With B1WC, we obtain for Rb₄SbAsSn₂H₂ in Pm (remark: doubtful: it includes the strain energy of another functional's geometry) an enthalpy of mixing ΔH_mix from the P21/m end members Rb₂SbSnH and Rb₂AsSnH of 5.780 meV per atom.